First-principles data

fluorinated α-Al2O3 (0001) surface with an F coverage of 15.3 nm⁻², reaction AlH3* → Al vacancy + AlH3(g) at a top Al atom (originally bonded to 3 O and 3 F), 1.37 nm² surface cell
functional: RPBE//r2SCAN+rVV10
remark: not checked against measurements
desorption energy of the etch product: 2.15 eV

α-AlF3(01-12) decorated with a single added AlF3 unit, reaction Al(SCH3)* + 2 F* → AlF2(SCH3)(g) at the added Al atom (originally bonded to 5 F), 1.92 nm² surface cell
functional: HSE06-D3(BJ)//r2SCAN+rVV10
remark: not checked against measurements
desorption energy of the etch product: 3.38 eV

amorphous HfO2 with 6.7 F per nm², reaction HfBr2* + 2 F* → Hf vacancy + HfF2Br2(g) at a top Hf atom (originally bonded to 5 F and 1 O), 1.19 nm² cell
functional: r2SCAN+rVV10
remark: not checked against measurements; a state may be metastable; one patch of a glass that a learned potential made; the surface is metastable, as it has a lower form
desorption energy of the etch product: 4.24 eV